Relaxed structures from a DFT study of these cases:
- tricarbonyl(cycloheptatriene)molybdenum adsorbed on a full inhibitor layer of pyridine (bound by pyridine → C5H4N* + ½ H2; 4.7 per nm²) on bare W(110)
- the reaction Mo(cht)(CO)3 → Mo(cht)(CO)2* + CO* (Mo(cht)(CO)3 = tricarbonyl(cycloheptatriene)molybdenum) at a full inhibitor layer of pyridine (bound by pyridine → C5H4N* + ½ H2; 4.7 per nm²) on bare W(110)
- the reaction [C5H4N]* + Mo(cht)(CO)3 → [C5H4N]Mo(cht)(CO)2* + CO (Mo(cht)(CO)3 = tricarbonyl(cycloheptatriene)molybdenum) at a full inhibitor layer of pyridine (bound by pyridine → C5H4N* + ½ H2; 4.7 per nm²) on bare W(110)
- the reaction Mo(cht)(CO)3 → C10H7MoO3* + H* (by C-H scission; Mo(cht)(CO)3 = tricarbonyl(cycloheptatriene)molybdenum) at a full inhibitor layer of pyridine (bound by pyridine → C5H4N* + ½ H2; 4.7 per nm²) on bare W(110)
- tricarbonyl(cycloheptatriene)molybdenum adsorbed on a full inhibitor layer of pyridine (bound by pyridine → C5H4N* + ½ H2; 4.7 per nm²), less one molecule per cell, on bare W(110)
- the reaction Mo(cht)(CO)3 → C10H7MoO3* + H* (by C-H scission; Mo(cht)(CO)3 = tricarbonyl(cycloheptatriene)molybdenum) at a full inhibitor layer of pyridine (bound by pyridine → C5H4N* + ½ H2; 4.7 per nm²), less one molecule per cell, on bare W(110)
- the reaction [C5H4N]* + Mo(cht)(CO)3 → [C5H4N]Mo(cht)(CO)2* + CO (Mo(cht)(CO)3 = tricarbonyl(cycloheptatriene)molybdenum) at a full inhibitor layer of pyridine (bound by pyridine → C5H4N* + ½ H2; 4.7 per nm²), less one molecule per cell, on bare W(110)
- the reaction Mo(cht)(CO)3 → Mo(cht)(CO)2* + CO* (Mo(cht)(CO)3 = tricarbonyl(cycloheptatriene)molybdenum) at a full inhibitor layer of pyridine (bound by pyridine → C5H4N* + ½ H2; 4.7 per nm²), less one molecule per cell, on bare W(110)

They can include metastable forms and reference structures, such as a clean host or a free molecule. Learned potentials proposed many of the starting structures, and made any amorphous part.

A slab (C45H36MoN7O3W84), relaxed in r2SCAN+rVV10 with the first 42 atoms held:
176
Lattice="12.9382 0 0 -5.9863 11.47 0 0 0 30" pbc="T T F"
W 3.862 0.273 6
W 11.586 0.819 6
W 6.373 1.365 6
W 1.159 1.912 6
W 8.883 2.458 6
W 3.669 3.004 6
W -1.545 3.55 6
W 6.179 4.096 6
W 0.965 4.643 6
W 8.69 5.189 6
W 3.476 5.735 6
W -1.738 6.281 6
W 5.986 6.827 6
W 0.772 7.374 6
W 8.497 7.92 6
W 3.283 8.466 6
W -1.931 9.012 6
W 5.793 9.558 6
W 0.579 10.104 6
W -4.635 10.651 6
W 3.09 11.197 6
W 0 0 8.235
W 7.724 0.546 8.235
W 2.51 1.092 8.235
W 10.235 1.639 8.235
W 5.021 2.185 8.235
W -0.193 2.731 8.235
W 7.531 3.277 8.235
W 2.317 3.823 8.235
W 10.042 4.37 8.235
W 4.828 4.916 8.235
W -0.386 5.462 8.235
W 7.338 6.008 8.235
W 2.124 6.554 8.235
W -3.09 7.101 8.235
W 4.635 7.647 8.235
W -0.579 8.193 8.235
W 7.145 8.739 8.235
W 1.931 9.285 8.235
W -3.283 9.832 8.235
W 4.441 10.378 8.235
W -0.772 10.924 8.235
W 0.762 7.379 10.45
W 3.27 8.476 10.436
W -4.666 10.64 10.443
W 3.863 0.275 10.465
W 11.581 0.825 10.493
W 6.371 1.36 10.483
W 1.165 1.89 10.451
W 8.873 2.454 10.485
W 3.674 3.025 10.459
W -1.548 3.543 10.483
W 6.188 4.095 10.491
W 0.974 4.636 10.461
W 8.713 5.195 10.482
W 3.471 5.749 10.489
W -1.732 6.261 10.464
W 5.998 6.824 10.499
W 8.506 7.916 10.483
W -1.924 8.984 10.453
W 5.798 9.565 10.461
W 0.577 10.116 10.46
W 3.115 11.199 10.484
W 2.517 1.117 12.597
W 2.34 3.76 12.625
W 9.992 4.399 12.634
W -0.375 5.459 12.615
W 4.614 7.682 12.617
W -0.601 8.196 12.609
W 1.872 9.252 12.638
W -3.249 9.902 12.615
W 7.816 0.537 12.695
W 5.028 2.163 12.659
W -0.143 2.767 12.663
W 7.522 3.265 12.655
W 7.253 5.948 12.718
W 2.132 6.587 12.687
W 7.142 8.682 12.734
W 4.447 10.426 12.686
W -0.785 10.917 12.655
W 10.254 1.689 12.769
W 4.833 4.862 12.761
W -3.217 7.199 12.815
W 6.976 11.404 12.767
C 6.74 1.659 14.239
C -1.351 6.834 14.185
N -2.175 5.666 14.266
C -3.997 8.594 14.331
N 5.57 0.81 14.355
C 3.243 4.651 14.462
C 5.93 6.07 14.525
C 2.277 10.228 14.513
N 2.467 5.797 14.626
N 5.042 7.152 14.581
C -4.004 11.095 14.622
C -0.753 2.502 14.697
C -3.264 9.819 14.716
N 3.621 10.539 14.707
N 10.875 2.119 14.829
N 7.562 8.554 14.809
C 6.879 9.807 14.821
C -5.441 11.099 14.9
H 2.498 0.534 14.971
H 5.881 9.678 15.209
H 7.993 3.033 15.304
H -0.278 8.289 15.349
H -2.346 9.715 15.278
C 7.132 2.379 15.41
C -0.874 7.386 15.414
H 4.105 2.976 15.469
H 9.777 4.339 15.531
C -2.463 5.163 15.526
H 0.379 10.06 15.471
H 0.15 0.372 15.584
C 5.011 0.654 15.616
C 3.524 3.877 15.599
C 1.434 10.226 15.636
H 7.019 4.699 15.737
C 6.361 5.55 15.747
C 4.611 7.645 15.741
H 3.855 8.412 15.679
H -1.76 11.388 15.689
H 1.021 3.043 15.768
C -0.017 2.754 15.867
C 2.067 6.177 15.854
H 1.508 7.1 15.905
C 10.304 2.027 16.041
C 4.067 10.798 15.95
H 5.098 11.099 16.045
H 9.267 1.73 16.064
C 6.518 2.236 16.621
C -1.089 6.79 16.615
C 5.447 1.309 16.723
C -1.904 5.639 16.662
C 3.095 4.257 16.861
C 1.913 10.421 16.919
C 2.353 5.433 16.983
C 5.925 6.062 16.985
C 5.046 7.162 16.969
C -0.603 2.645 17.12
C 3.265 10.711 17.076
C 10.995 2.283 17.213
Mo 7.526 7.945 17.154
C -3.668 8.714 17.384
H 6.869 2.783 17.489
H -0.68 7.213 17.523
H -2.145 5.161 17.598
H 4.974 1.093 17.673
H 3.335 3.654 17.73
O -2.624 9.148 17.687
H 5.671 9.993 17.832
H 1.243 10.398 17.769
H 6.099 5.505 17.896
H 2.005 5.791 17.943
H 4.568 7.527 17.867
H 6.925 11.237 17.867
H -0.024 2.858 18.013
C 8.342 6.459 17.96
H 3.691 10.919 18.05
H 10.484 2.196 18.163
O 8.751 5.522 18.539
C 6.432 10.469 18.467
C 7.417 9.401 18.881
H -4.578 9.781 19.262
C 6.913 8.188 19.417
C 1.136 8.098 19.515
C 5.731 11.071 19.646
H 11.866 0.657 19.853
C 5.563 7.99 19.904
H 7.621 7.559 19.952
H 5.267 6.951 20.05
O 0.897 8.985 20.167
C 4.692 8.929 20.36
C 4.915 10.353 20.439
H 3.785 8.562 20.832
H 4.372 10.874 21.223

A slab (C40H32MoN6O3W84), relaxed in r2SCAN+rVV10 with the first 42 atoms held:
166
Lattice="12.9382 0 0 -5.9863 11.47 0 0 0 32.5" pbc="T T F"
W 3.862 0.273 6
W 11.586 0.819 6
W 6.373 1.365 6
W 1.159 1.912 6
W 8.883 2.458 6
W 3.669 3.004 6
W -1.545 3.55 6
W 6.179 4.096 6
W 0.965 4.643 6
W 8.69 5.189 6
W 3.476 5.735 6
W -1.738 6.281 6
W 5.986 6.827 6
W 0.772 7.374 6
W 8.497 7.92 6
W 3.283 8.466 6
W -1.931 9.012 6
W 5.793 9.558 6
W 0.579 10.104 6
W -4.635 10.651 6
W 3.09 11.197 6
W 0 0 8.235
W 7.724 0.546 8.235
W 2.51 1.092 8.235
W 10.235 1.639 8.235
W 5.021 2.185 8.235
W -0.193 2.731 8.235
W 7.531 3.277 8.235
W 2.317 3.823 8.235
W 10.042 4.37 8.235
W 4.828 4.916 8.235
W -0.386 5.462 8.235
W 7.338 6.008 8.235
W 2.124 6.554 8.235
W -3.09 7.101 8.235
W 4.635 7.647 8.235
W -0.579 8.193 8.235
W 7.145 8.739 8.235
W 1.931 9.285 8.235
W -3.283 9.832 8.235
W 4.441 10.378 8.235
W -0.772 10.924 8.235
W 3.663 3.029 10.449
W 0.975 4.631 10.444
W 3.122 11.171 10.433
W 3.87 0.288 10.497
W 11.584 0.803 10.486
W 6.396 1.361 10.494
W 1.157 1.901 10.474
W 8.882 2.445 10.457
W -1.545 3.549 10.48
W 6.181 4.059 10.466
W 8.681 5.183 10.485
W 3.474 5.737 10.47
W -1.746 6.286 10.465
W 5.993 6.824 10.49
W 0.763 7.394 10.461
W 8.504 7.941 10.474
W 3.298 8.462 10.481
W -1.906 9.017 10.475
W 5.811 9.541 10.461
W 0.576 10.109 10.477
W -4.624 10.628 10.459
W 7.844 0.511 12.627
W 2.477 1.129 12.623
W 2.239 3.854 12.642
W -0.393 5.471 12.625
W 7.305 6.018 12.619
W 2.117 6.596 12.636
W -3.096 7.126 12.648
W 6.921 11.459 12.649
W 10.257 1.646 12.653
W 4.867 2.244 12.717
W -0.194 2.803 12.678
W 9.973 4.392 12.663
W 4.875 4.919 12.698
W 4.643 7.644 12.657
W -0.575 8.212 12.663
W 7.111 8.698 12.741
W 1.903 9.265 12.704
W -3.239 9.883 12.716
W 4.449 10.37 12.701
W -0.823 10.932 12.712
W 7.546 3.31 12.754
C 6.913 1.485 14.212
C 3.798 5.984 14.242
N 5.6 0.948 14.329
N 2.547 5.253 14.327
N -2.675 5.784 14.338
C -1.373 6.411 14.271
C -0.278 1.17 14.424
N 11.49 1.961 14.434
C 2.482 10.037 14.646
C -3.922 9.515 14.713
C 4.617 1.841 14.828
N 7.702 9.126 14.793
N 3.8 10.422 14.763
C 7.327 2.67 14.94
C 4.974 3.263 14.854
C 6.356 3.663 15.124
H 3.754 1.43 15.342
H 8.325 2.739 15.346
H 4.205 3.879 15.297
H 10.324 3.37 15.435
C 4.222 6.677 15.428
C -0.935 7.113 15.447
H 5.223 7.093 15.421
H 0.061 7.544 15.431
C 11.19 2.727 15.542
H 0.917 4.699 15.496
C 1.816 5.305 15.501
H 8.562 5.365 15.467
C 9.526 5.861 15.509
H 1.432 0.594 15.6
C 0.524 1.189 15.607
H 6.538 4.572 15.687
H 0.673 9.695 15.747
C 1.722 9.958 15.828
H 6.031 8.742 15.937
C -3.241 9.779 15.918
H -2.196 10.064 15.863
C 4.342 10.738 15.947
H 5.374 11.067 15.932
C 7.073 9.031 15.972
C 2.216 6.026 16.584
C -2.95 6.486 16.625
C 3.455 6.717 16.558
C -1.681 7.13 16.592
C 0.145 1.866 16.735
C -1.022 2.668 16.693
H 6.699 1.169 17.002
C -3.892 9.691 17.136
C 2.297 10.211 17.062
C 3.628 10.629 17.125
C 7.704 9.311 17.169
H 8.446 2.659 17.446
H 3.816 7.227 17.443
H -1.327 3.268 17.541
H 1.606 6.003 17.478
H 9.362 6.517 17.506
H -1.301 7.62 17.482
H 0.754 1.829 17.63
O 3.213 3.189 17.669
C 6.85 1.418 18.047
O 6.479 6.073 18.004
H 1.713 10.108 17.971
H 7.155 9.219 18.097
H -3.363 9.908 18.06
H 4.106 10.876 18.065
C 4.225 3.242 18.222
C 7.896 2.314 18.313
H 4.998 0.473 18.504
C 6.277 5.032 18.473
C 5.875 0.913 18.969
Mo 5.93 3.247 19.216
H 8.886 3.805 19.471
C 8.238 2.939 19.556
C 5.867 1.056 20.343
C 7.702 2.656 20.797
C 5 4.066 20.759
H 4.97 0.736 20.862
H 7.83 0.517 21.071
C 7.095 1.326 21.176
H 7.953 3.336 21.603
O 4.487 4.511 21.692
H 6.807 1.359 22.226

A slab (C40H32MoN6O3W84), relaxed in r2SCAN+rVV10 with the first 42 atoms held:
166
Lattice="12.9382 0 0 -5.9863 11.47 0 0 0 32.5" pbc="T T F"
W 3.862 0.273 6
W 11.586 0.819 6
W 6.373 1.365 6
W 1.159 1.912 6
W 8.883 2.458 6
W 3.669 3.004 6
W -1.545 3.55 6
W 6.179 4.096 6
W 0.965 4.643 6
W 8.69 5.189 6
W 3.476 5.735 6
W -1.738 6.281 6
W 5.986 6.827 6
W 0.772 7.374 6
W 8.497 7.92 6
W 3.283 8.466 6
W -1.931 9.012 6
W 5.793 9.558 6
W 0.579 10.104 6
W -4.635 10.651 6
W 3.09 11.197 6
W 0 0 8.235
W 7.724 0.546 8.235
W 2.51 1.092 8.235
W 10.235 1.639 8.235
W 5.021 2.185 8.235
W -0.193 2.731 8.235
W 7.531 3.277 8.235
W 2.317 3.823 8.235
W 10.042 4.37 8.235
W 4.828 4.916 8.235
W -0.386 5.462 8.235
W 7.338 6.008 8.235
W 2.124 6.554 8.235
W -3.09 7.101 8.235
W 4.635 7.647 8.235
W -0.579 8.193 8.235
W 7.145 8.739 8.235
W 1.931 9.285 8.235
W -3.283 9.832 8.235
W 4.441 10.378 8.235
W -0.772 10.924 8.235
W 3.664 3.03 10.447
W 0.974 4.632 10.443
W 3.123 11.172 10.434
W 3.87 0.288 10.496
W 11.585 0.804 10.486
W 6.398 1.361 10.496
W 1.157 1.9 10.472
W 8.882 2.445 10.462
W -1.546 3.549 10.481
W 6.182 4.059 10.469
W 8.681 5.182 10.488
W 3.474 5.738 10.469
W -1.747 6.286 10.465
W 5.993 6.823 10.489
W 0.762 7.394 10.461
W 8.504 7.94 10.473
W 3.298 8.462 10.48
W -1.907 9.017 10.475
W 5.81 9.541 10.459
W 0.578 10.109 10.478
W -4.623 10.628 10.458
W 7.848 0.511 12.635
W 2.476 1.129 12.621
W 2.24 3.855 12.636
W -0.392 5.47 12.624
W 7.305 6.017 12.619
W 2.116 6.598 12.636
W 6.923 11.456 12.645
W 10.261 1.647 12.66
W 4.866 2.25 12.709
W -0.193 2.803 12.677
W 9.974 4.392 12.666
W 4.876 4.923 12.698
W -3.096 7.125 12.651
W 4.641 7.645 12.656
W -0.575 8.211 12.662
W 7.109 8.699 12.737
W 1.9 9.265 12.702
W -3.239 9.881 12.715
W 4.45 10.37 12.699
W -0.825 10.931 12.708
W 7.546 3.307 12.767
C 6.898 1.483 14.212
C 3.794 5.992 14.24
N 5.583 0.943 14.316
N 2.55 5.25 14.322
N -2.664 5.789 14.34
C -1.362 6.418 14.27
C -0.259 1.16 14.422
N 11.514 1.959 14.438
C 2.466 10.068 14.637
C -3.918 9.485 14.707
C 4.59 1.835 14.806
N 7.696 9.126 14.786
N 3.788 10.441 14.757
C 4.954 3.255 14.861
C 7.309 2.656 14.963
C 6.334 3.646 15.145
H 3.717 1.418 15.298
H 4.186 3.872 15.306
H 8.294 2.714 15.407
H 10.36 3.369 15.45
C 4.208 6.69 15.426
H 5.195 7.137 15.41
H 0.082 7.537 15.431
C 11.231 2.732 15.545
H 0.949 4.634 15.503
C 1.839 5.253 15.51
H 8.595 5.331 15.486
C 9.556 5.835 15.524
C -0.911 7.099 15.452
H 1.445 0.555 15.591
C 0.551 1.171 15.601
H 6.514 4.553 15.711
H 0.645 9.763 15.729
C 1.697 10.015 15.814
H 6.014 8.787 15.926
C -3.227 9.707 15.914
H -2.172 9.953 15.86
C 4.325 10.767 15.941
H 5.36 11.085 15.929
C 7.065 9.038 15.964
C 2.242 5.957 16.603
C -2.904 6.434 16.645
C 3.455 6.694 16.565
C -1.64 7.087 16.609
C 0.193 1.866 16.725
C -0.966 2.68 16.687
H 6.22 1.27 16.762
C 2.265 10.282 17.048
C -3.876 9.614 17.134
C 3.6 10.685 17.115
C 7.707 9.28 17.164
H 4.093 0.488 17.368
H -1.257 3.289 17.535
H 1.651 5.898 17.507
H 9.43 6.429 17.543
H 3.811 7.204 17.452
H -1.248 7.557 17.504
H 0.803 1.831 17.62
C 6.058 1.113 17.82
H 1.671 10.2 17.952
O 6.113 5.296 18.067
H 7.157 9.198 18.093
H -3.332 9.783 18.058
H 4.074 10.94 18.055
C 4.79 0.641 18.184
H 7.892 2.128 18.186
C 5.769 4.294 18.532
C 7.122 1.543 18.679
O 2.271 3.765 19.077
C 3.341 3.341 19.195
Mo 5.166 2.632 19.404
C 4.258 0.471 19.506
H 3.177 0.378 19.558
C 7.191 1.405 20.051
H 0.737 10.816 20.52
H 7.999 1.923 20.554
C 4.95 0.57 20.698
C 6.438 0.359 20.837
C 5.311 3.56 21.143
H 4.358 0.565 21.606
H 6.707 0.449 21.888
O 5.413 4.048 22.182

A slab (C40H32MoN6O3W84), relaxed in r2SCAN+rVV10 with the first 42 atoms held:
166
Lattice="12.9382 0 0 -5.9863 11.47 0 0 0 32.5" pbc="T T F"
W 3.862 0.273 6
W 11.586 0.819 6
W 6.373 1.365 6
W 1.159 1.912 6
W 8.883 2.458 6
W 3.669 3.004 6
W -1.545 3.55 6
W 6.179 4.096 6
W 0.965 4.643 6
W 8.69 5.189 6
W 3.476 5.735 6
W -1.738 6.281 6
W 5.986 6.827 6
W 0.772 7.374 6
W 8.497 7.92 6
W 3.283 8.466 6
W -1.931 9.012 6
W 5.793 9.558 6
W 0.579 10.104 6
W -4.635 10.651 6
W 3.09 11.197 6
W 0 0 8.235
W 7.724 0.546 8.235
W 2.51 1.092 8.235
W 10.235 1.639 8.235
W 5.021 2.185 8.235
W -0.193 2.731 8.235
W 7.531 3.277 8.235
W 2.317 3.823 8.235
W 10.042 4.37 8.235
W 4.828 4.916 8.235
W -0.386 5.462 8.235
W 7.338 6.008 8.235
W 2.124 6.554 8.235
W -3.09 7.101 8.235
W 4.635 7.647 8.235
W -0.579 8.193 8.235
W 7.145 8.739 8.235
W 1.931 9.285 8.235
W -3.283 9.832 8.235
W 4.441 10.378 8.235
W -0.772 10.924 8.235
W 0.989 4.631 10.446
W 8.45 7.926 10.445
W -1.916 9 10.432
W 3.859 0.278 10.464
W 11.582 0.816 10.501
W 6.377 1.365 10.482
W 1.156 1.898 10.477
W 8.87 2.467 10.481
W 3.684 3.024 10.452
W -1.545 3.558 10.496
W 6.215 4.116 10.503
W 8.686 5.194 10.501
W 3.487 5.74 10.469
W -1.752 6.292 10.459
W 5.974 6.827 10.495
W 0.757 7.359 10.458
W 3.283 8.465 10.467
W 5.798 9.559 10.466
W 0.57 10.102 10.479
W -4.643 10.639 10.453
W 3.107 11.188 10.451
W 2.524 1.123 12.567
W 5.055 2.202 12.641
W 2.351 3.803 12.619
W -0.334 5.434 12.617
W 2.112 6.602 12.639
W -3.143 7.161 12.582
W 7.803 0.525 12.695
W 10.245 1.68 12.664
W -0.108 2.725 12.675
W 7.546 3.283 12.685
W 10.043 4.383 12.695
W 4.863 4.894 12.689
W 4.585 7.643 12.675
W -0.569 8.225 12.718
W 7.073 8.728 12.667
W 1.861 9.271 12.67
W -3.269 9.878 12.65
W 4.398 10.385 12.67
W -0.851 10.906 12.653
W 6.922 11.458 12.748
W 7.364 5.998 12.941
H 6.212 7.458 13.765
C -1.773 6.815 14.133
N 5.415 0.811 14.295
C 6.692 1.472 14.287
N 3.307 4.908 14.296
N -1.687 5.393 14.283
C 3.566 6.332 14.29
C -0.42 1.317 14.47
N 11.262 1.946 14.509
C 2.272 10.329 14.512
N 7.537 9.592 14.584
C -4.04 9.845 14.631
N 3.608 10.677 14.674
C -0.527 4.961 14.937
C -1.033 7.717 14.983
H -0.465 3.907 15.14
C 7.647 6.027 15.152
H -3.658 7.367 15.231
H 3.58 0.603 15.253
H -1.529 8.636 15.261
C 4.592 0.958 15.401
H 3.096 3.166 15.408
C 3.221 4.237 15.502
H 0.423 9.967 15.519
H 1.352 0.954 15.627
C 7.166 1.924 15.554
H 8.191 2.259 15.603
H 9.896 3.089 15.553
C 3.585 6.974 15.568
H 3.689 8.054 15.586
H 5.747 9.309 15.558
C 0.35 1.366 15.661
C 10.812 2.525 15.66
H 5.628 5.451 15.66
C 6.782 9.584 15.702
C 1.463 10.23 15.66
C 0.17 5.823 15.846
C 8.712 6.644 15.803
C -0.094 7.153 15.905
C -3.472 10.045 15.911
C 4.073 11.004 15.897
C 6.651 5.392 16.012
H -2.402 10.175 15.996
H 5.101 11.324 15.955
H 0.884 5.354 16.506
C 5.06 1.406 16.594
H 0.394 7.78 16.643
C 6.415 1.814 16.689
C 3.262 4.878 16.7
C 3.405 6.285 16.737
C -0.162 1.849 16.846
C 11.503 2.445 16.841
H 8.728 3.644 16.931
C 7.3 9.919 16.933
C 1.976 10.459 16.922
C -4.255 10.134 17.039
C 3.3 10.889 17.033
C 9.217 6.492 17.144
C 6.842 4.672 17.164
H -2.987 7.24 17.435
H 4.4 1.432 17.453
H 5.962 4.233 17.618
H 3.158 4.303 17.612
H 6.842 2.043 17.655
H 11.08 2.891 17.733
C 8.198 4.244 17.678
H 3.347 6.813 17.676
H 0.423 1.804 17.758
H 6.644 10.027 17.782
H 1.358 10.345 17.804
C 8.98 5.47 18.047
H -3.813 10.343 18.007
H 3.739 11.12 17.995
Mo 7.062 6.932 18.073
C 5.413 7.914 18.402
H 8.071 3.621 18.565
O 4.503 8.568 18.729
H 9.531 5.477 18.98
C 7.808 8.223 19.314
C 6.594 5.92 19.633
O 8.242 8.968 20.091
O 6.31 5.283 20.56

A slab (C40H32MoN6O3W84), relaxed in r2SCAN+rVV10 with the first 42 atoms held:
166
Lattice="12.9382 0 0 -5.9863 11.47 0 0 0 32.5" pbc="T T F"
W 3.862 0.273 6
W 11.586 0.819 6
W 6.373 1.365 6
W 1.159 1.912 6
W 8.883 2.458 6
W 3.669 3.004 6
W -1.545 3.55 6
W 6.179 4.096 6
W 0.965 4.643 6
W 8.69 5.189 6
W 3.476 5.735 6
W -1.738 6.281 6
W 5.986 6.827 6
W 0.772 7.374 6
W 8.497 7.92 6
W 3.283 8.466 6
W -1.931 9.012 6
W 5.793 9.558 6
W 0.579 10.104 6
W -4.635 10.651 6
W 3.09 11.197 6
W 0 0 8.235
W 7.724 0.546 8.235
W 2.51 1.092 8.235
W 10.235 1.639 8.235
W 5.021 2.185 8.235
W -0.193 2.731 8.235
W 7.531 3.277 8.235
W 2.317 3.823 8.235
W 10.042 4.37 8.235
W 4.828 4.916 8.235
W -0.386 5.462 8.235
W 7.338 6.008 8.235
W 2.124 6.554 8.235
W -3.09 7.101 8.235
W 4.635 7.647 8.235
W -0.579 8.193 8.235
W 7.145 8.739 8.235
W 1.931 9.285 8.235
W -3.283 9.832 8.235
W 4.441 10.378 8.235
W -0.772 10.924 8.235
W 3.683 3.03 10.449
W 8.447 7.932 10.436
W -1.923 9.002 10.421
W 3.861 0.278 10.462
W 11.585 0.812 10.508
W 6.383 1.366 10.479
W 1.155 1.893 10.48
W 8.877 2.463 10.481
W -1.542 3.562 10.5
W 6.221 4.114 10.483
W 0.99 4.634 10.452
W 8.694 5.191 10.486
W 3.485 5.745 10.465
W -1.749 6.292 10.463
W 5.972 6.822 10.476
W 0.76 7.354 10.481
W 3.278 8.466 10.47
W 5.801 9.559 10.488
W 0.571 10.101 10.482
W -4.645 10.639 10.46
W 3.107 11.19 10.46
W 2.536 1.124 12.572
W 5.057 2.215 12.623
W 2.379 3.79 12.603
W -3.174 7.165 12.563
W -3.279 9.89 12.642
W 7.82 0.531 12.694
W 10.274 1.677 12.676
W -0.086 2.727 12.681
W 7.554 3.292 12.673
W 10.04 4.37 12.677
W 4.865 4.926 12.673
W -0.299 5.393 12.688
W 2.104 6.603 12.686
W 4.577 7.637 12.654
W -0.585 8.247 12.727
W 7.088 8.707 12.703
W 1.843 9.294 12.699
W 4.378 10.395 12.703
W -0.845 10.924 12.655
W -5.98 11.457 12.793
W 7.335 6.026 12.853
H 5.327 8.986 13.706
C -1.862 6.793 14.134
N 5.441 0.856 14.282
C 6.709 1.546 14.255
N 3.496 4.987 14.31
N -1.728 5.395 14.327
C 3.629 6.439 14.324
C -0.367 1.354 14.48
N 11.307 1.968 14.512
C 2.22 10.383 14.534
N 7.476 9.747 14.551
C -4.093 10.015 14.583
N 3.55 10.747 14.701
C -0.463 5.008 14.807
C 0.59 6.02 14.761
C -1.079 7.752 14.897
C 7.609 6.392 14.988
C 0.265 7.415 15.062
H -3.734 7.774 15.072
H 3.606 0.672 15.236
H 1.49 5.652 15.217
H -0.342 4.083 15.344
C 4.61 1.043 15.376
H 3.257 3.225 15.385
H -1.542 8.61 15.359
C 7.163 2.064 15.509
C 3.303 4.301 15.492
H 0.345 10.126 15.541
H 1.43 1.084 15.62
H 8.182 2.416 15.559
H 9.912 3.069 15.557
H 5.584 5.883 15.604
C 8.664 7.026 15.639
C 3.561 7.056 15.613
H 5.707 9.439 15.584
C 0.419 1.467 15.656
C 10.856 2.559 15.655
H 0.959 8 15.651
H 3.657 8.136 15.654
C 6.741 9.728 15.697
C 1.394 10.357 15.679
C 6.622 5.757 15.874
C -3.511 10.207 15.868
H -2.436 10.308 15.937
C 4.009 11.095 15.921
H 5.037 11.415 15.977
H 8.809 4.257 16.329
C 5.056 1.56 16.55
C 6.396 2.009 16.639
C 3.184 4.937 16.692
C -0.082 1.981 16.832
C 11.563 2.536 16.828
C 3.309 6.346 16.759
C 6.897 4.955 16.945
C 7.275 10.048 16.916
C 1.895 10.614 16.937
C 9.171 6.879 16.98
C -4.269 10.268 17.006
C 3.23 11.013 17.054
C 8.317 4.56 17.26
H -3.076 7.652 17.303
H 4.384 1.616 17.398
H 6.073 4.475 17.458
H 6.801 2.308 17.595
H 3.01 4.351 17.586
H 0.522 1.989 17.732
H 11.135 2.988 17.713
H 3.198 6.86 17.703
C 9.011 5.774 17.802
H 6.628 10.153 17.773
H 1.261 10.548 17.812
H 8.358 3.737 17.975
Mo 7.06 7.183 18.039
H -3.812 10.438 17.974
H 3.665 11.255 18.014
C 5.351 8.028 18.46
H 9.57 5.719 18.728
O 4.395 8.596 18.811
C 7.777 8.42 19.345
C 6.737 6.007 19.519
O -4.735 9.142 20.149
O 6.542 5.276 20.399
